diamond-cubic Ge [Fd-3m], S on Ge's site next to a vacancy of Ge, in its lowest form at each charge / DFT (r2SCAN) (remark: the spin is unsure) / lowest eigenvalue of the elastic dipole tensor in charge state 0 (positive for lattice expansion): -10.8 eV / intermediate principal elastic dipole component, charge 0 (sign convention: positive = expansive): -10.8 eV / P_1 in the 0 charge state (elastic dipole principal values ordered P_1 ≥ P_2 ≥ P_3, positive for dilatation of the crystal): 1.2 eV
cubic BAs, Cr(B), most stable configuration of each charge state / hybrid DFT (HSE06) (remark: not checked against measurements) / min eig(P_ij), elastic dipole tensor, q = -1, E_F − E_VBM = 0 (positive for expansion): 7.9 eV / P_2 (principal elastic dipole components ordered P_1 ≤ P_2 ≤ P_3, positive = expansive), q = -1, E_F = E_VBM: 19.3 eV / P_max(q = -1, E_F = E_VBM), largest eigenvalue of the elastic dipole tensor (positive = expansion): 19.3 eV
monoclinic ZrO2 [P21/c], Ge on Zr's site next to N on O's site, in its lowest form at each charge / DFT (r2SCAN) (remark: not checked against measurements) / min eig(P_ij), elastic dipole tensor, q = +1, E_F − E_VBM = 0 (positive for expansion): -4.4 eV / P_2 (principal elastic dipole components ordered P_1 ≤ P_2 ≤ P_3, positive = expansive), q = +1, E_F = E_VBM: -2.5 eV / P_max(q = +1, E_F = E_VBM), largest eigenvalue of the elastic dipole tensor (positive = expansion): 2.4 eV
4H-SiC, Si(C)–F(i) complex, most stable configuration of each charge state / DFT (r2SCAN) (remark: not checked against measurements) / min eig(P_ij), elastic dipole tensor, q = +1, E_F − E_VBM = 0 (positive for expansion): 28.2 eV / P_2 (principal elastic dipole components ordered P_1 ≤ P_2 ≤ P_3, positive = expansive), q = +1, E_F = E_VBM: 30.6 eV / P_max(q = +1, E_F = E_VBM), largest eigenvalue of the elastic dipole tensor (positive = expansion): 38.0 eV
wurtzite BeO [P63mc], interstitial Br, in the lowest form on its migration path / hybrid DFT (HSE06) (remark: a rival form or path lies close; not checked against measurements) / min eig(P_ij), elastic dipole tensor, q = +1, E_F − E_VBM = 0 (positive for expansion): 29.5 eV / P_2 (principal elastic dipole components ordered P_1 ≤ P_2 ≤ P_3, positive = expansive), q = +1, E_F = E_VBM: 35.2 eV / P_max(q = +1, E_F = E_VBM), largest eigenvalue of the elastic dipole tensor (positive = expansion): 46.7 eV
monoclinic HfO2 [P21/c, monoclinic], Sc(Hf)–H(i) complex, most stable configuration of each charge state / hybrid DFT (HSE06) (remark: the supercell may bias an open shell's anisotropy; not checked against measurements) / min eig(P_ij), elastic dipole tensor, q = +1, E_F − E_VBM = 0 (positive for expansion): -2.1 eV / P_2 (principal elastic dipole components ordered P_1 ≤ P_2 ≤ P_3, positive = expansive), q = +1, E_F = E_VBM: 1.1 eV / P_max(q = +1, E_F = E_VBM), largest eigenvalue of the elastic dipole tensor (positive = expansion): 7.2 eV
AlN, Ca(Al)–Hf(Al) complex, most stable configuration of each charge state / hybrid DFT (HSE06) (remark: not checked against measurements) / lowest eigenvalue of the elastic dipole tensor in charge state 0 (positive for lattice expansion): 19.3 eV / intermediate principal elastic dipole component, charge 0 (sign convention: positive = expansive): 30.6 eV / P_1 in the 0 charge state (elastic dipole principal values ordered P_1 ≥ P_2 ≥ P_3, positive for dilatation of the crystal): 30.6 eV
α-Al2O3 [R-3c, rhombohedral], Cl(O)–Cl(O) complex, most stable configuration of each charge state / DFT (r2SCAN) (remark: not checked against measurements) / lowest eigenvalue of the elastic dipole tensor in charge state 0 (positive for lattice expansion): 39.0 eV / intermediate principal elastic dipole component, charge 0 (sign convention: positive = expansive): 56.6 eV / P_1 in the 0 charge state (elastic dipole principal values ordered P_1 ≥ P_2 ≥ P_3, positive for dilatation of the crystal): 58.9 eV